r2SCAN run on Ga5Pd13 in C2/m finished: electrons per atom (filled shells, Pd 4d) = 9.3, band centre from the Fermi level (filled shells, Pd 4d) = -2.92 eV, electrons per atom (filled shells, Ga 4s) = 1.2, band centre from the Fermi level (filled shells, Ga 4s) = -7.01 eV, electrons per atom (filled shells, Ga 4p) = 2.0, band centre from the Fermi level (filled shells, Ga 4p) = -3.95 eV
r2SCAN run on As2Co2La in I4/mmm finished: electrons per atom (filled shells, La 5d) = 2.3, electrons per atom (filled shells, La 4f) = 0.2, band centre from the Fermi level (filled shells, La 4f) = -1.87 eV, electrons per atom (filled shells, Co 3d) = 7.9, band centre from the Fermi level (filled shells, Co 3d) = -1.98 eV, electrons per atom (filled shells, As 4s) = 1.5
r2SCAN run on AgMn4Se8Zn in F-43m finished: electrons per atom (filled shells, Se 4p) = 4.8, band centre from the Fermi level (filled shells, Se 4p) = -3.24 eV
r2SCAN run on Ba3InRh in C2/m finished: electrons per atom (filled shells, Ba 5p) = 6.0, band centre from the Fermi level (filled shells, Ba 5p) = -14.02 eV, electrons per atom (filled shells, Rh 4d) = 9.1, band centre from the Fermi level (filled shells, Rh 4d) = -1.73 eV, electrons per atom (filled shells, In 5s) = 1.5, band centre from the Fermi level (filled shells, In 5s) = -5.06 eV
r2SCAN run on Co5CrMn6 in Cmmm finished: electrons per atom (filled shells, Cr 3d) = 5.0, band centre from the Fermi level (filled shells, Cr 3d) = -2.53 eV, electrons per atom (filled shells, Mn 3d) = 5.8, band centre from the Fermi level (filled shells, Mn 3d) = -2.14 eV, electrons per atom (filled shells, Co 3d) = 7.9, band centre from the Fermi level (filled shells, Co 3d) = -1.76 eV
r2SCAN run on Ba2PdThO6 in Fm-3m finished: electrons per atom (filled shells, Ba 5p) = 5.9, band centre from the valence band top (filled shells, Ba 5p) = -11.22 eV, electrons per atom (filled shells, Pd 4d) = 7.8, band centre from the valence band top (filled shells, Pd 4d) = -3.27 eV, electrons per atom (filled shells, Th 6d) = 1.7, band centre from the valence band top (filled shells, Th 6d) = -2.91 eV
r2SCAN run on Cl2F4NaSb in P4_2/m finished: electrons per atom (filled shells, Sb 5s) = 0.8, band centre from the valence band top (filled shells, Sb 5s) = -8.28 eV, electrons per atom (filled shells, Sb 5p) = 1.0, band centre from the valence band top (filled shells, Sb 5p) = -4.34 eV, electrons per atom (filled shells, Cl 3p) = 5.4, band centre from the valence band top (filled shells, Cl 3p) = -0.76 eV
r2SCAN+rVV10 run on C4H12N4O6 in C2/c finished: electrons per atom (filled shells, N 2p) = 2.7, band centre from the valence band top (filled shells, N 2p) = -7.29 eV
r2SCAN+rVV10 run on Pb3Te2I2 in C2/m finished: electrons per atom (filled shells, Pb 6s) = 2.0, band centre from the valence band top (filled shells, Pb 6s) = -7.53 eV, electrons per atom (filled shells, Pb 6p) = 1.7, electrons per atom (filled shells, Te 5s) = 1.8, band centre from the valence band top (filled shells, Te 5s) = -10.47 eV, electrons per atom (filled shells, Te 5p) = 4.4
r2SCAN run on La4RhPd2 in Cm finished: electrons per atom (filled shells, La 5d) = 2.1, band centre from the Fermi level (filled shells, La 5d) = -1.94 eV, electrons per atom (filled shells, La 4f) = 0.2, band centre from the Fermi level (filled shells, La 4f) = -2.12 eV, electrons per atom (filled shells, Rh 4d) = 8.3, band centre from the Fermi level (filled shells, Rh 4d) = -2.50 eV
r2SCAN+rVV10 run on ClH2Li in Amm2 finished: electrons per atom (filled shells, H 1s) = 1.0, band centre from the valence band top (filled shells, H 1s) = -3.96 eV, electrons per atom (filled shells, Cl 3p) = 5.8, band centre from the valence band top (filled shells, Cl 3p) = -0.57 eV
r2SCAN run on Mn2Pd3Pt2 in C2/m finished: electrons per atom (filled shells, Mn 3d) = 5.4, band centre from the Fermi level (filled shells, Mn 3d) = -3.04 eV, electrons per atom (filled shells, Pd 4d) = 9.4, band centre from the Fermi level (filled shells, Pd 4d) = -2.70 eV, electrons per atom (filled shells, Pt 5d) = 9.1, band centre from the Fermi level (filled shells, Pt 5d) = -3.08 eV